Computed values

crystal, space group, experiment, functional, result
CuZnSn₂O₆, R3, -, DFT (PBE), ΔH_f -1.29 eV/atom
rock-salt PbSe, -, "smallest direct gap = 0.29 eV (rocksalt, 300 K)", hybrid DFT (HSE06), calculated minimum vertical band gap 0.532 eV